DFT results

Formula & System & Functional & Remark & Ea from the adsorbed state [eV] & TS energy vs. separated reactants [eV] & Reverse barrier from the adsorbed products [eV] & Energetic span δE, max(Ej − Ei) with state j after state i, desorption included [eV] \\
\hline
H-passivated Si(001)-(2×1) & reaction SnCl4(g) + H* → SnCl3* + HCl(g) (exchange with a surface group; the two bonds swap partners) at a surface Ge atom next to Si, 2.36 nm² cell & RPBE//r2SCAN+rVV10 & not checked against measurements; a lower path may exist & 1.56 & 1.95 & 1.85 & 1.95 \\